Simulation summary

DFT (r2SCAN) gives Rh2Pt3 (110) in I4/mmm, no. 139 (3.9 Å thick layer) a surface energy per unit area of 2.26 J/m^2.

PET-OMat-S (machine-learned potential) gives a neutral Cu vacancy (site 2 of 2) in PtCu6Zn in P4/mmm (32-atom cell, from the pure elements) an E_form of 1.01 eV.

TM predicts that Cs2AgF5 in P4/mmm, no. 123 (remark: doubtful: it includes the strain energy of another functional's geometry) has a formation enthalpy of -2.06 eV atom⁻¹.

DFT (r2SCAN) gives neutral lanthanum on the barium site in BaLaBi in I4/mmm, no. 139 (calculated in a cell of 30 atoms) a N(E) within ~0.4 eV of E_F of 1.097 states/eV per atom.

r2SCAN+D3(BJ)-ATM predicts that A15 Ta3Sn has a N(E) within ~0.4 eV of E_F of 0.927 states/eV per atom.

vdW-DF2 predicts that CaLa2Ag5Au in Amm2 (remark: doubtful: it includes the strain energy of another functional's geometry) has a formation enthalpy of -0.41 eV atom⁻¹.

PET-OMAD-S (machine-learned potential) predicts that HfAgZn in I4mm, no. 107 has a bulk modulus B_0 of 112 GPa.

r2SCAN+D3(BJ)-ATM gives iridium on the platinum site (next to 12 Pt) in RhPt4 in R-3m, no. 166 (1 in every 28 substituted) a N(E) within ~0.4 eV of E_F of 1.475 states/eV per atom.

hybrid DFT (HSE06) predicts that NpSb2 in Cmce has a magnetic moment per atom of 1.27 μB/atom.

hybrid DFT (HSE06) predicts that RbCl2F (010) in Cm, no. 8 (4.6 Å thick layer) has an IP of 7.46 eV.

DFT (PBEsol) gives LiAlO2 (110) in I41/amd, no. 141 (8.2 Å thick layer) an IP of 5.82 eV.

PET-MAD-S 1.6+D3(BJ) (machine-learned potential) predicts that AtBr3 in Cmc21, no. 36 (remark: doubtful: it relaxed to a cell whose proportions differ from the given one's by over 8%) has a formation enthalpy of -0.38 eV atom⁻¹.